First-principles data

* GaFeMn4 (space group No. 12): DFT (r2SCAN) maximum local magnetic moment 3.42 Bohr magnetons, volume magnetization μ0M 0.00 T, magnitude of the spin polarization at the Fermi level 0.00 %, magnetic energy difference ΔE = E_other − EFM (lowest-energy other order) -171 meV per magnetic atom
* Ti3Ni (space group Pm-3n): DFT (r2SCAN) (remark: the magnetic order is undecided) maximum local magnetic moment 0.37 Bohr magnetons, volume magnetization μ0M 0.00 T, magnitude of the spin polarization at the Fermi level 0.00 %, magnetic energy difference ΔE = E_other − EFM (lowest-energy other order) -2 meV per magnetic atom
* Ti2Si2O7 (space group No. 12): r2SCANh maximum local magnetic moment 0.70 Bohr magnetons, volume magnetization μ0M 0.00 T, magnetic energy difference ΔE = E_other − EFM (lowest-energy other order) -4 meV per magnetic atom
* CrUC2 (space group No. 62): DFT (r2SCAN) maximum local magnetic moment 1.49 Bohr magnetons, volume magnetization μ0M 0.00 T, magnitude of the spin polarization at the Fermi level 0.00 %, magnetic energy difference ΔE = E_other − EFM (lowest-energy other order) -55 meV per magnetic atom
* Cu2Pb2S2F3 (space group No. 129): DFT (r2SCAN) (remark: the magnetic order is undecided) maximum local magnetic moment 0.16 Bohr magnetons, volume magnetization μ0M 0.05 T, magnitude of the spin polarization at the Fermi level 50 %, magnetic energy difference ΔE = E_other − EFM (lowest-energy other order) 2 meV per magnetic atom
* AlCeCaGeO6 (space group No. 146): r2SCAN+U (remark: the magnetic order is undecided) maximum local magnetic moment 0.94 Bohr magnetons, volume magnetization μ0M 0.11 T, magnetic energy difference ΔE = E_other − EFM (lowest-energy other order) 0.0 meV per magnetic atom
* Ti5O7 (space group C2/m): r2SCAN+U maximum local magnetic moment 0.83 Bohr magnetons, volume magnetization μ0M 0.00 T, magnitude of the spin polarization at the Fermi level 0.00 %
* V8Ni2O15 (space group No. 15): DFT (r2SCAN) maximum local magnetic moment 1.51 Bohr magnetons, volume magnetization μ0M 0.48 T, magnitude of the spin polarization at the Fermi level 100 %, magnetic energy difference ΔE = E_other − EFM (lowest-energy other order) -43 meV per magnetic atom
* V2MnS3 (space group No. 193): DFT (r2SCAN) maximum local magnetic moment 4.22 Bohr magnetons, volume magnetization μ0M 0.00 T, magnetic energy difference ΔE = E_other − EFM (lowest-energy other order) -269 meV per magnetic atom
* Ga7Co16Hf6 (space group No. 225): DFT (r2SCAN) maximum local magnetic moment 1.38 Bohr magnetons, volume magnetization μ0M 0.00 T, magnitude of the spin polarization at the Fermi level 0.00 %, magnetic energy difference ΔE = E_other − EFM (lowest-energy other order) -28 meV per magnetic atom
* TaTi2CsS6 (space group No. 189): DFT (r2SCAN) maximum local magnetic moment 0.07 Bohr magnetons, volume magnetization μ0M 0.01 T, magnitude of the spin polarization at the Fermi level 6 %
* Ni2Mn (space group No. 71): DFT (r2SCAN) maximum local magnetic moment 3.50 Bohr magnetons, volume magnetization μ0M 0.00 T, magnitude of the spin polarization at the Fermi level 0.00 %
* Ni11O12 (space group C2): r2SCAN+U maximum local magnetic moment 1.67 Bohr magnetons, volume magnetization μ0M 0.22 T, magnetic energy difference ΔE = E_other − EFM (lowest-energy other order) -45.5 meV per magnetic atom
* Ag2BiO4 (space group I41/a): hybrid DFT (HSE06) maximum local magnetic moment 0.25 Bohr magnetons, volume magnetization μ0M 0.13 T
* Au2Ni9O13 (space group No. 8): DFT (r2SCAN) (remark: the magnetic order is undecided) maximum local magnetic moment 1.56 Bohr magnetons, volume magnetization μ0M 0.04 T, magnitude of the spin polarization at the Fermi level 33 %, magnetic energy difference ΔE = E_other − EFM (lowest-energy other order) -53 meV per magnetic atom
* NiFe3 (space group No. 65): DFT (r2SCAN) maximum local magnetic moment 2.86 Bohr magnetons, volume magnetization μ0M 2.24 T, magnitude of the spin polarization at the Fermi level 63 %, magnetic energy difference ΔE = E_other − EFM (lowest-energy other order) 42 meV per magnetic atom
* Sn8Ru16Ta6Ti2Sr4K (space group No. 107): r2SCAN+rVV10 (remark: the magnetic order is undecided) maximum local magnetic moment 0.07 Bohr magnetons, volume magnetization μ0M 0.00 T, magnitude of the spin polarization at the Fermi level 9 %, magnetic energy difference ΔE = E_other − EFM (lowest-energy other order) 0.0 meV per magnetic atom
* AlNiLa3O7 (space group No. 173): r2SCAN+U (remark: the magnetic order is undecided) maximum local magnetic moment 1.64 Bohr magnetons, volume magnetization μ0M 0.14 T, magnetic energy difference ΔE = E_other − EFM (lowest-energy other order) 0.0 meV per magnetic atom
* 1T-manganese diselenide: DFT (r2SCAN) (remark: the magnetic order is undecided) maximum local magnetic moment 3.31 Bohr magnetons, volume magnetization μ0M 0.53 T, magnitude of the spin polarization at the Fermi level 98 %, magnetic energy difference ΔE = E_other − EFM (lowest-energy other order) 4 meV per magnetic atom [measured: MnSe2 (P-3m1): saturation moment per atom = 1.3 μB (monolayer, film, approximate, MBE-grown on GaSe-seeded GaAs); MnSe2 (pyrite, Pa-3): ordered moment = 5 μB (for Mn)]
* Co2AcSi2 (space group No. 129): DFT (r2SCAN) maximum local magnetic moment 0.82 Bohr magnetons, volume magnetization μ0M 0.00 T, magnitude of the spin polarization at the Fermi level 0.00 %, magnetic energy difference ΔE = E_other − EFM (lowest-energy other order) -8 meV per magnetic atom
* Ti3CuBiSr3O12 (space group No. 9): DFT (r2SCAN) maximum local magnetic moment 0.91 Bohr magnetons, volume magnetization μ0M 0.00 T, magnetic energy difference ΔE = E_other − EFM (lowest-energy other order) -153 meV per magnetic atom
* ReW16MnS36 (space group No. 6): r2SCAN+rVV10 maximum local magnetic moment 2.18 Bohr magnetons, volume magnetization μ0M 0.00 T, magnetic energy difference ΔE = E_other − EFM (lowest-energy other order) -2 meV per magnetic atom
* CrSi63 (space group No. 215): DFT (r2SCAN) maximum local magnetic moment 2.63 Bohr magnetons, volume magnetization μ0M 0.00 T, magnetic energy difference ΔE = E_other − EFM (lowest-energy other order) -14 meV per magnetic atom
* Hf3UC4 (space group No. 47): DFT (r2SCAN) maximum local magnetic moment 0.54 Bohr magnetons, volume magnetization μ0M 0.00 T, magnitude of the spin polarization at the Fermi level 0.00 %, magnetic energy difference ΔE = E_other − EFM (lowest-energy other order) -11 meV per magnetic atom
* Re2MoRuNi2O11F (space group No. 38): DFT (r2SCAN) maximum local magnetic moment 1.59 Bohr magnetons, volume magnetization μ0M 0.18 T, magnitude of the spin polarization at the Fermi level 100 %, magnetic energy difference ΔE = E_other − EFM (lowest-energy other order) 16 meV per magnetic atom
* Nd7Ni6In2Sn (space group Amm2): DFT (r2SCAN) (remark: 4f moments left out; the magnetic order is undecided) maximum local magnetic moment 0.32 Bohr magnetons, volume magnetization μ0M 0.04 T, magnitude of the spin polarization at the Fermi level 1 %
* Co2Sc (space group No. 227): DFT (r2SCAN) maximum local magnetic moment 1.53 Bohr magnetons, volume magnetization μ0M 0.60 T, magnitude of the spin polarization at the Fermi level 61 %, magnetic energy difference ΔE = E_other − EFM (lowest-energy other order) 72 meV per magnetic atom
* HfMnBeO4 (space group No. 62): r2SCAN+U maximum local magnetic moment 4.20 Bohr magnetons, volume magnetization μ0M 0.00 T, magnetic energy difference ΔE = E_other − EFM (lowest-energy other order) -13 meV per magnetic atom
* Zr4Hf3Au2N6 (space group No. 107): DFT (r2SCAN) (remark: the magnetic order is undecided) maximum local magnetic moment 0.40 Bohr magnetons, volume magnetization μ0M 0.04 T, magnitude of the spin polarization at the Fermi level 5 %, magnetic energy difference ΔE = E_other − EFM (lowest-energy other order) 1 meV per magnetic atom
* MgCa2Si2 (space group No. 127): DFT (r2SCAN) maximum local magnetic moment 0.05 Bohr magnetons, volume magnetization μ0M 0.05 T, magnitude of the spin polarization at the Fermi level 27 %
* Mn6SiB2 (space group No. 71): DFT (r2SCAN) maximum local magnetic moment 2.97 Bohr magnetons, volume magnetization μ0M 0.00 T, magnitude of the spin polarization at the Fermi level 0.00 %, magnetic energy difference ΔE = E_other − EFM (lowest-energy other order) -86 meV per magnetic atom
* Mo2Cr3O12 (space group No. 60): DFT (r2SCAN) maximum local magnetic moment 2.26 Bohr magnetons, volume magnetization μ0M 0.00 T, magnetic energy difference ΔE = E_other − EFM (lowest-energy other order) -21 meV per magnetic atom